MACE-MPA-0+D3(BJ) (machine-learned potential) gives ordered WS1.5Te0.5 (space group Imm2, No. 44) an isotropic shear modulus μ (Hill approximation) of 32.23 GPa, a modulus of elasticity (Hill average) of 81.64 GPa and a Poisson's ratio (Hill) of 0.267.

PET-OMat-S (machine-learned potential) gives Zr6CN5 (space group P2/m) an isotropic shear modulus μ (Hill approximation) of 138.0 GPa, a modulus of elasticity (Hill average) of 345.8 GPa, a Poisson's ratio (Hill) of 0.252, a longitudinal sound speed in the polycrystalline material of 7.671 km s⁻¹, a polycrystalline transverse sound velocity of 4.415 km s⁻¹ and a Debye temperature from elastic constants of 632.4 K.

EAM (force field) gives Al3Ag (space group Pm-3m) (on the lattice of Pt3Ag) an isotropic shear modulus μ (Hill approximation) of 51.87 GPa, a modulus of elasticity (Hill average) of 135.8 GPa, a C11 of 164.7 GPa, a C12 of 95.98 GPa, a C44 of 68.35 GPa and a Poisson's ratio (Hill) of 0.310.

PBE+D3 gives ordered GaSb0.25As0.75 (space group P-43m, No. 215) (with the lattice vectors of In4SbAs3) (remark: doubtful: the k-mesh, or the interpolation on it, may be too coarse) an isotropic shear modulus μ (Hill approximation) of 25.16 GPa, a modulus of elasticity (Hill average) of 51.70 GPa, a C11 of 45.45 GPa, a C12 of 4.64 GPa, a C44 of 28.94 GPa and a Poisson's ratio (Hill) of 0.028.

PET-MAD-S 1.6 (machine-learned potential) gives NbGe (space group Fm-3m, No. 225) an isotropic shear modulus μ (Hill approximation) of 38.45 GPa, a modulus of elasticity (Hill average) of 104.5 GPa, a C11 of 324.3 GPa, a C12 of 23.28 GPa, a C44 of 7.55 GPa and a Poisson's ratio (Hill) of 0.359.

PET-OMat-S (machine-learned potential) gives ScYN2 (space group P4/mmm, No. 123) an isotropic shear modulus μ (Hill approximation) of 130.2 GPa, a modulus of elasticity (Hill average) of 311.3 GPa, a C11 of 346.1 GPa, a C12 of 76.93 GPa, a C13 of 86.43 GPa and a C33 of 340.6 GPa.

CHGNet 0.3.0 (machine-learned potential) gives Hf2TiNbO8 (space group Cm) an isotropic shear modulus μ (Hill approximation) of 27.42 GPa, a modulus of elasticity (Hill average) of 76.96 GPa, a Poisson's ratio (Hill) of 0.404, a longitudinal sound speed in the polycrystalline material of 5.239 km s⁻¹, a polycrystalline transverse sound velocity of 2.107 km s⁻¹ and a Debye temperature from elastic constants of 294.7 K.

GFN1-xTB (tight binding) predicts that ordered Ga0.5Al0.5P (space group Pmn21, No. 31) has an isotropic shear modulus μ (Hill approximation) of 36.34 GPa, a modulus of elasticity (Hill average) of 92.72 GPa, a Poisson's ratio (Hill) of 0.276, a hardness (Vickers, empirical estimate) of 5.487 GPa, a longitudinal sound speed in the polycrystalline material of 6.250 km s⁻¹ and a polycrystalline transverse sound velocity of 3.478 km s⁻¹.

PET-OMat-S (machine-learned potential) gives In2BiBr (space group Imm2, No. 44) (remark: doubtful: it relaxed to a cell whose proportions differ from the given one's by over 8%) an isotropic shear modulus μ (Hill approximation) of 8.09 GPa, a modulus of elasticity (Hill average) of 22.26 GPa, a Poisson's ratio (Hill) of 0.376, a longitudinal sound speed in the polycrystalline material of 2.474 km s⁻¹, a polycrystalline transverse sound velocity of 1.104 km s⁻¹ and a Debye temperature from elastic constants of 116.3 K.

PET-MAD-S 1.6 (machine-learned potential) gives TaNb2CN2 (space group P-6m2, No. 187) an isotropic shear modulus μ (Hill approximation) of 196.8 GPa, a modulus of elasticity (Hill average) of 473.7 GPa, a C11 of 525.5 GPa, a C12 of 141.3 GPa, a C13 of 90.59 GPa and a C33 of 713.9 GPa.

PET-MAD-S 1.6 (machine-learned potential) gives HfWO4 (space group P21, No. 4) an isotropic shear modulus μ (Hill approximation) of 87.71 GPa, a modulus of elasticity (Hill average) of 229.8 GPa, a Poisson's ratio (Hill) of 0.310, a longitudinal sound speed in the polycrystalline material of 5.415 km s⁻¹, a polycrystalline transverse sound velocity of 2.842 km s⁻¹ and a Debye temperature from elastic constants of 427.2 K.

MACE-MPA-0 (machine-learned potential) gives ordered In1.5Al1.5N2As (space group P3m1, No. 156) an isotropic shear modulus μ (Hill approximation) of 38.32 GPa, a modulus of elasticity (Hill average) of 102.0 GPa, a C11 of 140.7 GPa, a C12 of 75.84 GPa, a C13 of 72.17 GPa and a C33 of 188.2 GPa.

GFN1-xTB (tight binding) gives B3AlP4 (space group P-4m2, No. 115) an isotropic shear modulus μ (Hill approximation) of 82.14 GPa, a modulus of elasticity (Hill average) of 202.8 GPa, a C11 of 257.5 GPa, a C12 of 39.98 GPa, a C13 of 78.81 GPa and a C33 of 237.4 GPa.

MACE-MPA-0 (machine-learned potential) gives Ta2WTiO8 (space group Pm) (remark: doubtful: it relaxed to a cell whose proportions differ from the given one's by over 8%) an isotropic shear modulus μ (Hill approximation) of 59.17 GPa, a modulus of elasticity (Hill average) of 158.9 GPa, a Poisson's ratio (Hill) of 0.343, a longitudinal sound speed in the polycrystalline material of 5.461 km s⁻¹, a polycrystalline transverse sound velocity of 2.672 km s⁻¹ and a Debye temperature from elastic constants of 389.8 K.

PBE predicts that LaYAl2O6 (space group Imm2) has an isotropic shear modulus μ (Hill approximation) of 101.0 GPa, a modulus of elasticity (Hill average) of 255.9 GPa, a Poisson's ratio (Hill) of 0.266, a longitudinal sound speed in the polycrystalline material of 7.395 km s⁻¹ and a polycrystalline transverse sound velocity of 4.174 km s⁻¹.

PET-OMat-S (machine-learned potential) gives MgCuPI (space group P4/mmm, No. 123) an isotropic shear modulus μ (Hill approximation) of 14.25 GPa, a modulus of elasticity (Hill average) of 39.70 GPa, a C11 of 85.88 GPa, a C12 of 84.03 GPa, a C13 of 29.02 GPa and a C33 of 105.7 GPa.

MACE-MPA-0 (machine-learned potential) gives MnCoPd (space group P3m1, No. 156) an isotropic shear modulus μ (Hill approximation) of 49.72 GPa, a modulus of elasticity (Hill average) of 131.8 GPa, a C11 of 204.0 GPa, a C12 of 95.29 GPa, a C13 of 64.71 GPa and a C33 of 280.6 GPa.

PET-OMat-S (machine-learned potential) predicts that AuIn2 (space group Fm-3m, No. 225) has an isotropic shear modulus μ (Hill approximation) of 23.04 GPa, a modulus of elasticity (Hill average) of 59.76 GPa, a C11 of 74.75 GPa, a C12 of 36.23 GPa, a C44 of 25.96 GPa and a Poisson's ratio (Hill) of 0.297.

GFN1-xTB (tight binding) gives Al3PAs2 (space group P3m1) an isotropic shear modulus μ (Hill approximation) of 31.05 GPa, a modulus of elasticity (Hill average) of 80.90 GPa, a C11 of 117.9 GPa, a C12 of 47.86 GPa, a C13 of 39.34 GPa and a C33 of 125.9 GPa.

MACE-MPA-0 (machine-learned potential) predicts that CaCdAsCl (space group P-6m2, No. 187) has an isotropic shear modulus μ (Hill approximation) of 12.88 GPa, a modulus of elasticity (Hill average) of 35.15 GPa, a C11 of 64.87 GPa, a C12 of 50.09 GPa, a C13 of 14.31 GPa and a C33 of 101.6 GPa.

PET-MAD-S 1.6 (machine-learned potential) gives Ga3PSb2 (space group Imm2, No. 44) (with the lattice vectors of Ga3PAs2) an isotropic shear modulus μ (Hill approximation) of 37.03 GPa and a modulus of elasticity (Hill average) of 100.5 GPa.

LDA gives AuCu3-type YIn3 (space group Pm-3m, No. 221) an isotropic shear modulus μ (Hill approximation) of 32.71 GPa, a modulus of elasticity (Hill average) of 84.73 GPa, a C11 of 109.7 GPa, a C12 of 48.67 GPa, a C44 of 34.26 GPa and a Poisson's ratio (Hill) of 0.295.

PET-OMat-S (machine-learned potential) predicts that Li2Eu (space group Fd-3m) has an isotropic shear modulus μ (Hill approximation) of 5.42 GPa, a modulus of elasticity (Hill average) of 14.62 GPa, a C11 of 22.04 GPa, a C12 of 13.21 GPa, a C44 of 6.22 GPa and a Poisson's ratio (Hill) of 0.349.

PBE+D4 gives CdI2-type MgI2 an isotropic shear modulus μ (Hill approximation) of 10.50 GPa, a modulus of elasticity (Hill average) of 26.30 GPa, a C11 of 49.57 GPa, a C12 of 13.99 GPa and a C13 of 6.36 GPa.